| Crystal | System | Theory | Remark | Stable charge state at the Si VBM [e] | Stable charge state at the Si CBM [e] |
|---|---|---|---|---|---|
| H_i near the SiO2/Si(001) interface in model 2 | 7.0 Å from interface 2 into the Si, q = +1: bonded to 2 Si, q = -1: bonded to 1 Si | HISS | one site in one model; shallow levels aren't counted; its depth differs with its charge | 1 | -1 |